Computed values

Task: estimate the a collision-limit estimate on CCSD(T)//PBE0-D3(BJ) result for the gas-phase reaction [InCl2Br]2 → 2 InCl2Br (remark: not checked against measurements).
Answer: maximum possible log10 k∞ at 200 °C, k∞ in s⁻¹ 5.3, maximum possible log10 k∞ at 300 °C, k∞ in s⁻¹ 7.8 and maximum possible log10 k∞ at 400 °C, k∞ in s⁻¹ 9.5

Task: estimate the a collision-limit estimate on PBE0-D3(BJ) result for the gas-phase reaction NiCl2 → NiCl + Cl (remark: not checked against measurements).
Answer: maximum possible log10 k∞ at 200 °C, k∞ in s⁻¹ -25.0, maximum possible log10 k∞ at 300 °C, k∞ in s⁻¹ -17.7 and maximum possible log10 k∞ at 400 °C, k∞ in s⁻¹ -12.6

Task: estimate the a collision-limit estimate on PBE0-D3(BJ) result for the gas-phase reaction Ru(acac)2(CO)2 → Ru(acac)2(CO) + CO (acac: acetylacetonato) (remark: not checked against measurements).
Answer: maximum possible log10 k∞ at 200 °C, k∞ in s⁻¹ -1.1, maximum possible log10 k∞ at 300 °C, k∞ in s⁻¹ 2.3 and maximum possible log10 k∞ at 400 °C, k∞ in s⁻¹ 4.6

Q: What does a collision-limit estimate on ωB97M(2)//PBE0-D3(BJ) give for the gas-phase reaction Sc(dmamp)3 → Sc(dmamp)2 + dmamp (dmamp: 1-dimethylamino-2-methyl-2-propoxo) (remark: not checked against measurements; the functionals disagree widely)?
A: The maximum possible log10 k∞ at 200 °C, k∞ in s⁻¹ is -37.3, the maximum possible log10 k∞ at 300 °C, k∞ in s⁻¹ is -26.9 and the maximum possible log10 k∞ at 400 °C, k∞ in s⁻¹ is -19.6.

Task: estimate the a collision-limit estimate on PBE0-D3(BJ) result for the gas-phase reaction Si(nBu)(NMe2)3 → Si(NMe2)3 + nBu (remark: not checked against measurements).
Answer: maximum possible log10 k∞ at 200 °C, k∞ in s⁻¹ -17.6, maximum possible log10 k∞ at 300 °C, k∞ in s⁻¹ -10.8 and maximum possible log10 k∞ at 400 °C, k∞ in s⁻¹ -6.0

Task: estimate the a collision-limit estimate on PBE0-D3(BJ) result for the gas-phase reaction InH2(NMe2) → InH2 + NMe2 (remark: not checked against measurements).
Answer: maximum possible log10 k∞ at 200 °C, k∞ in s⁻¹ -9.0, maximum possible log10 k∞ at 300 °C, k∞ in s⁻¹ -4.2 and maximum possible log10 k∞ at 400 °C, k∞ in s⁻¹ -0.9

Q: What does a collision-limit estimate on CCSD(T)//PBE0-D3(BJ) give for the gas-phase reaction ReCl6 → ReCl5 + Cl (remark: not checked against measurements; spin-orbit coupling is treated only roughly; the program warned about an electronic state)?
A: The maximum possible log10 k∞ at 200 °C, k∞ in s⁻¹ is 5.3, the maximum possible log10 k∞ at 300 °C, k∞ in s⁻¹ is 7.4 and the maximum possible log10 k∞ at 400 °C, k∞ in s⁻¹ is 8.8.

Q: What does a collision-limit estimate on ωB97M(2)//PBE0-D3(BJ) give for the gas-phase reaction [Lu(NH2)3]2 → 2 Lu(NH2)3 (remark: not checked against measurements)?
A: The maximum possible log10 k∞ at 200 °C, k∞ in s⁻¹ is -12.5, the maximum possible log10 k∞ at 300 °C, k∞ in s⁻¹ is -6.8 and the maximum possible log10 k∞ at 400 °C, k∞ in s⁻¹ is -2.8.

Task: estimate the a collision-limit estimate on ωB97M(2)//PBE0-D3(BJ) result for the gas-phase reaction IrCl(PF3)2 → IrCl(PF3) + PF3 (remark: not checked against measurements; spin-orbit coupling is treated only roughly).
Answer: maximum possible log10 k∞ at 200 °C, k∞ in s⁻¹ -11.0, maximum possible log10 k∞ at 300 °C, k∞ in s⁻¹ -5.6 and maximum possible log10 k∞ at 400 °C, k∞ in s⁻¹ -1.8

Q: What does a collision-limit estimate on ωB97M-V//PBE0-D3(BJ) give for the gas-phase reaction Sn(OtBu)2 → Sn(OtBu) + OtBu (remark: not checked against measurements)?
A: The maximum possible log10 k∞ at 200 °C, k∞ in s⁻¹ is -18.2, the maximum possible log10 k∞ at 300 °C, k∞ in s⁻¹ is -11.5 and the maximum possible log10 k∞ at 400 °C, k∞ in s⁻¹ is -6.8.

Task: estimate the a collision-limit estimate on ωB97M(2)//PBE0-D3(BJ) result for the gas-phase reaction HfF3(OH) → HfF2(OH) + F (remark: not checked against measurements).
Answer: maximum possible log10 k∞ at 200 °C, k∞ in s⁻¹ -55.5, maximum possible log10 k∞ at 300 °C, k∞ in s⁻¹ -42.9 and maximum possible log10 k∞ at 400 °C, k∞ in s⁻¹ -34.0

Q: What does a collision-limit estimate on r²SCAN-D4//PBE0-D3(BJ) give for the gas-phase reaction AlF3(AsH3) → AlF3 + AsH3 (remark: not checked against measurements)?
A: The maximum possible log10 k∞ at 200 °C, k∞ in s⁻¹ is 9.1, the maximum possible log10 k∞ at 300 °C, k∞ in s⁻¹ is 10.4 and the maximum possible log10 k∞ at 400 °C, k∞ in s⁻¹ is 11.3.

Q: What does a collision-limit estimate on ωB97M-V//PBE0-D3(BJ) give for the gas-phase reaction AlH2(NEt2) → AlH(NEt2) + H (remark: not checked against measurements)?
A: The maximum possible log10 k∞ at 200 °C, k∞ in s⁻¹ is -23.6, the maximum possible log10 k∞ at 300 °C, k∞ in s⁻¹ is -16.5 and the maximum possible log10 k∞ at 400 °C, k∞ in s⁻¹ is -11.5.

Task: estimate the a collision-limit estimate on r²SCAN-D4//PBE0-D3(BJ) result for the gas-phase reaction Co(nacnac)2 → Co(nacnac) + nacnac (nacnac: N,N'-dimethyl-2,4-pentanediiminato) (remark: not checked against measurements).
Answer: maximum possible log10 k∞ at 200 °C, k∞ in s⁻¹ -24.8, maximum possible log10 k∞ at 300 °C, k∞ in s⁻¹ -16.7 and maximum possible log10 k∞ at 400 °C, k∞ in s⁻¹ -11.0

Q: What does a collision-limit estimate on ωB97M-V//PBE0-D3(BJ) give for the gas-phase reaction Ru(iPr-amd)2(CO)2 → Ru(iPr-amd)(CO)2 + iPr-amd (iPr-amd: N,N'-diisopropylacetamidinato) (remark: not checked against measurements)?
A: The maximum possible log10 k∞ at 200 °C, k∞ in s⁻¹ is -12.0, the maximum possible log10 k∞ at 300 °C, k∞ in s⁻¹ is -5.8 and the maximum possible log10 k∞ at 400 °C, k∞ in s⁻¹ is -1.5.

Task: estimate the a collision-limit estimate on ωB97M-V//PBE0-D3(BJ) result for the gas-phase reaction ZrI → Zr + I (remark: not checked against measurements; spin-orbit coupling is treated only roughly; a ground state's spin is unsure).
Answer: maximum possible log10 k∞ at 200 °C, k∞ in s⁻¹ -18.9, maximum possible log10 k∞ at 300 °C, k∞ in s⁻¹ -13.1 and maximum possible log10 k∞ at 400 °C, k∞ in s⁻¹ -9.0